With ωB97M-V/SMD//B3LYP-D4, we obtain for the intermediate in the aqueous cleavage of the Ge-Cl bond of Ge(OH)3-Cl by HCl (3 further explicit waters, etchant at 1 mol/L, its parts already together, associative path; at this point: adduct) a Ge-Cl Wiberg bond order (bond to the leaving group) of 0.55, an intrinsic atomic orbital partial charge on the central germanium atom of 1.47 e and an IAO partial charge of the leaving chlorine atom of -0.54 e.